DFT results

UPt$_{2}$Al$_{3}$ intermetallic [P6/mmm, no. 191] was studied in DFT-PBEsol (remark: not the ground state), where its formation energy equals -0.69 eV/atom.

Within DFT (LDA), PbGeSi$_{3}$ [C2/m, no. 12] (remark: doubtful: it includes the strain energy of another functional's geometry) is found to have a formation energy of 0.20 eV/atom.

ZnAl$_{4}$As$_{4}$Te [R3m, no. 160] was studied in MS2 (remark: doubtful: it includes the strain energy of another functional's geometry), where its formation energy equals -0.53 eV/atom.

Within DFT-PBEsol, BaPtTeO$_{6}$ [P312, no. 149] is found to have a formation energy of -1.53 eV/atom.

Within DFT-PBEsol, Sn$_{4}$Zr$_{4}$CN [C2/m, no. 12] is found to have a formation energy of 0.21 eV/atom.

Within DFT-r2SCAN, CaBeAsH [P3m1, no. 156] is found to have a formation energy of -0.86 eV/atom.

Within DFT-PBEsol, tungsten iron sulfide (W$_{3}$FeS$_{4}$) [P-1, no. 2] is found to have a formation energy of -0.45 eV/atom.

Within DFT-HSE06, Mg2PdAu3Zn10 [Cm] (remark: doubtful: it includes the strain energy of another functional's geometry) is found to have a formation energy of -0.26 eV/atom.

Within DFT-PBEsol, Cu$_{2}$MnGeS$_{2}$Te$_{2}$ [C2, no. 5] is found to have a formation energy of -0.20 eV/atom.

C12H16CdN2O8 [C2/m] was studied in TM (remark: doubtful: it includes the strain energy of another functional's geometry), where its formation energy equals -0.52 eV/atom.

Within DFT-r2SCAN, La$_{4}$CoRh$_{5}$Sn$_{4}$ intermetallic [Pm, no. 6] (remark: doubtful: it includes the strain energy of another functional's geometry) is found to have a formation energy of -0.63 eV/atom.

Within DFT-PBEsol, La$_{2}$Pt$_{3}$Hg$_{3}$ intermetallic [Amm2, no. 38] is found to have a formation energy of -0.65 eV/atom.

Within MACE-MPA-0 (machine-learned potential), CuPdNi2Al2 [Amm2] is found to have a formation energy of -0.45 eV/atom.

Within SOGGA, Au2Cu3 [C2/m] is found to have a formation energy of -0.04 eV/atom.

PdAuAl$_{2}$ intermetallic [P-3m1, no. 164] was studied in TM, where its formation energy equals -0.34 eV/atom.

Within DFT-HSE06, Ga$_{4}$N$_{2}$PAs [P3m1, no. 156] (P3m1 site ordering, fraction of unlike pairs = 20%) (remark: doubtful: it includes the strain energy of another functional's geometry) is found to have a formation energy of -0.21 eV/atom.

Within MS1, TiRuRhTl intermetallic [F-43m, no. 216] is found to have a formation energy of -0.36 eV/atom.

Within DFT-r2SCAN, CdHg$_{3}$S$_{2}$TeSe [Imm2, no. 44] (Imm2 site ordering, fraction of unlike pairs = 100%) (remark: doubtful) is found to have a formation energy of -0.31 eV/atom.

Within DFT-PBEsol, BaMgPH [P4/nmm, no. 129] is found to have a formation energy of -0.83 eV/atom.

Within PET-OMat-S (machine-learned potential), K2ScH5 [P4/mmm] is found to have a formation energy of -0.25 eV/atom.

Within DFT-r2SCAN, Mg$_{4}$SnSe$_{2}$Te$_{3}$ [R3m, no. 160] is found to have a formation energy of -0.97 eV/atom.

yttrium manganese carbide (YMnC) [P4$_{2}$/mmc, no. 131] was studied in PET-OMat-S (machine-learned potential) (remark: not the ground state), where its formation energy equals -0.21 eV/atom.

TaNbCo$_{4}$Al$_{2}$ intermetallic [P4/mmm, no. 123] was studied in DFT-HSE06 (remark: doubtful: it includes the strain energy of another functional's geometry), where its formation energy equals -0.57 eV/atom.

Mn$_{3}$Ir$_{2}$PdNi$_{6}$ intermetallic [Pmm2, no. 25] was studied in DFT-HSE06 (remark: doubtful), where its formation energy equals -0.24 eV/atom.

Hf$_{2}$Pt$_{2}$Se$_{7}$Te [P3m1, no. 156] was studied in MS0 (remark: doubtful: it includes the strain energy of another functional's geometry), where its formation energy equals -0.87 eV/atom.

In the lab, BaMoO4 (I41/a) shows a formation enthalpy of -1548 kJ/mol. scheelite-type barium molybdate(VI) [I4$_{1}$/a, no. 88] was studied in DFT (LDA) (remark: doubtful: it includes the strain energy of another functional's geometry), where its formation energy equals -2.86 eV/atom.

Within DFT-HSE06, barium gold copper arsenide (Ba$_{2}$AuCuAs$_{2}$) [P-6m2, no. 187] (remark: doubtful: it includes the strain energy of another functional's geometry) is found to have a formation energy of -0.98 eV/atom.

Within r2SCAN+rVV10, Ti2RuNi2Pt5 [P4/mmm] is found to have a formation energy of -0.44 eV/atom.

ordered RbTe$_{0.75}$Se$_{0.25}$ [Pm, no. 6] was studied in DFT-r2SCAN, where its formation energy equals -1.04 eV/atom.

Within BLYP, hafnium gallium sulfide (Hf$_{4}$GaS$_{8}$) [F-43m, no. 216] is found to have a formation energy of -1.53 eV/atom.

BaRuPtO6 [P-31m] was studied in DFT-PBEsol, where its formation energy equals -1.35 eV/atom.

SnPtNi$_{6}$ intermetallic [P4/mmm, no. 123] was studied in rSCAN (remark: doubtful: it includes the strain energy of another functional's geometry), where its formation energy equals -0.10 eV/atom.